[DFT-r2SCAN] low-density amorphous structure of InGaZnO₄ at 4.75 grams per cubic centimetre, O atom (bonded to 2 Ga and 1 Zn; 3.94 Å from the defect) at interstitial H (charge -1; as a hydroxyl; nearest metals Zn at 2.6 Å, In at 2.8 Å, In at 2.8 Å, Zn at 2.9 Å and Zn at 3.1 Å) (remark: such values missed their lab check; a learned potential made the glass; it may ionize in a larger cell; metals trap two of the electrons, and in HSE06 such forms are almost never as stable as charge +1): oxygen-17 quadrupolar coupling C_Q = 5.69 MHz, quadrupole asymmetry parameter η = 0.71